Computed values

O-elimination step cyclo[C(O)CCH2CHCCCH2CH2]* → cyclo[CCCH2CH2CCCH2CH]* + O* on an Ir(100) slab / rev-vdW-DF2 (remark: not checked against measurements) / ΔrE for separately adsorbed species 0.07 eV
reaction SiH2Cl2* → SiH2Cl* + Cl* on Si-terminated CoSi2(111) precovered with 3.4 (EtCp) per nm², slab cell with a surface area of 1.49 nm² / RPBE//rev-vdW-DF2 (remark: not checked against measurements; the layer rearranges into a lower form than its reference; the layer has a lower arrangement that the search missed) / ΔrE for separately adsorbed species 1.18 eV